- amorphous 1:1:2 indium-gallium-zinc oxide, O atom (bonded to 2 Ga; to 3 Ga without the defect; 1.70 Å from the defect) at interstitial H (charge -1; as a hydroxyl; nearest metals Zn at 2.3 Å, Zn at 2.4 Å, In at 2.5 Å, Ga at 2.6 Å and Ga at 2.8 Å): LAK on r2SCAN geometries (remark: such values missed their lab check; a learned potential made the glass; it may ionize in a larger cell; metals trap two of the electrons, and in HSE06 such forms are almost never as stable as charge +1) ¹⁷O C_Q -4.26 MHz
- In-Zn-O in the amorphous phase (In:Zn at. ratio 1:1), O atom (bonded to 4 In at 2.10 to 2.31 Å), melt-quench model no. 3, without defects: HSE06 on r2SCAN geometries (remark: such values missed their lab check; a learned potential made the glass) ¹⁷O C_Q 6.00 MHz
- amorphous 1:4:1 indium-gallium-zinc oxide, O atom (bonded to 2 Ga and 1 Zn; 2.65 Å from the defect) at an O vacancy (charge 0; the missing O was bonded to 1 In and 1 Ga; nearest metals Ga at 1.6 Å, In at 1.7 Å, Ga at 2.8 Å, Zn at 3.0 Å and Ga at 3.7 Å): LAK on r2SCAN geometries (remark: such values missed their lab check; a learned potential made the glass) ¹⁷O C_Q 4.61 MHz
- Ga-Zn-O in the amorphous phase (Ga:Zn at. ratio 1:2), O atom (bonded to 2 Ga and 1 Zn; 3.29 Å from the defect) at interstitial H (charge -1; as a hydroxyl; nearest metals Ga at 2.3 Å, Zn at 2.3 Å, Zn at 2.4 Å, Zn at 2.6 Å and Zn at 2.7 Å): r²SCAN (remark: such values missed their lab check; a learned potential made the glass; metals trap two of the electrons, and in HSE06 such forms are almost never as stable as charge +1; includes a lasting rearrangement of the glass) ¹⁷O C_Q 5.06 MHz, electric field gradient asymmetry parameter 0.33
- amorphous 1:3:2 indium-gallium-zinc oxide, O atom (bonded to 2 Ga and 1 Zn; 3.05 Å from the defect) at an O vacancy (charge +2; the missing O was bonded to 1 In and 2 Ga; nearest metals Ga at 2.3 Å, In at 2.3 Å, Ga at 2.8 Å, Ga at 3.2 Å and Ga at 3.2 Å): HSE06 on r2SCAN geometries (remark: such values missed their lab check; a learned potential made the glass; the sign means little, as η is near 1) ¹⁷O C_Q 4.54 MHz
- amorphous Ga-Zn oxide (Ga:Zn = 5:1), O atom (bonded to 2 Ga and 1 Zn; 3.32 Å from the defect) (the lower in coupling of 2 such) at an O vacancy holding one H (charge -1; as H on metal; the missing O was bonded to 3 Ga; nearest metals Ga at 1.3 Å, Ga at 2.0 Å, Ga at 2.4 Å, Ga at 3.0 Å and Ga at 3.5 Å): r²SCAN (remark: such values missed their lab check; a learned potential made the glass; metals trap two of the electrons, and in HSE06 such forms are almost never as stable as charge +1) ¹⁷O C_Q 4.51 MHz, electric field gradient asymmetry parameter 0.45
- amorphous 3:1:2 indium-gallium-zinc oxide, O atom (bonded to 2 In and 2 Zn at 1.98 to 2.43 Å), melt-quench model no. 6, without defects: r²SCAN (remark: such values missed their lab check; a learned potential made the glass) ¹⁷O C_Q 3.82 MHz, electric field gradient asymmetry parameter 0.48
- amorphous 2:2:1 indium-gallium-zinc oxide, O atom (bonded to 3 In at 2.04 to 2.13 Å), melt-quench model no. 4, without defects: HSE06 on r2SCAN geometries (remark: such values missed their lab check; a learned potential made the glass) ¹⁷O C_Q 4.12 MHz